Within MS-PBEl, Ta3Ir2PdGaAl2 (Amm2) is found to have a density of states within about 0.2 eV of the Fermi level of 0.487 states/eV per atom.